{"compound": "benzene adsorbed on bare anatase TiO2(101)", "system": "coverage 0.86 × 10¹⁴ cm⁻², molecular state", "method": "RPBE-D3//r2SCAN+rVV10", "binding energy to the surface (negative if bound) [eV]": -0.61}
{"compound": "SiO adsorbed on Mo/Si-terminated tetragonal MoSi2(110)", "method": "RPBE//rev-vdW-DF2", "remark": "the same calculation in rev-vdW-DF2 missed its lab check", "ΔE_ads (negative for stable adsorption) [eV]": -1.72, "E_form (ref. H2O(g), SiH4(g), H2(g)) [eV]": -0.36}
{"compound": "SiH2 adsorbate on the (101) surface of α-cristobalite SiO2 bearing 2.4 Me3SiO– and 2.4 OH groups per nm²", "system": "coverage 0.61 × 10¹⁴ cm⁻², molecular state", "method": "HSE06-D3//r2SCAN+rVV10", "remark": "not checked against measurements; distant slab atoms move, so it may depend on the cell's size; one of several forms of this termination; at best metastable, as a reacted form is lower in r2SCAN+rVV10", "binding energy to the surface (negative if bound) [eV]": -1.21}
{"compound": "Mo(C6H6)(CO)3 on O-precovered Mo(110) (11.4 O/nm²)", "system": "surface cell area 1.75 nm²", "method": "r2SCAN+rVV10//rev-vdW-DF2", "remark": "the same calculation in rev-vdW-DF2 missed its lab check on clean surfaces; the layer rearranges into a higher form than its reference, and a lower one may exist; the layer has a lower arrangement that the search missed", "ΔE_ads (negative for stable adsorption) [eV]": -2.47}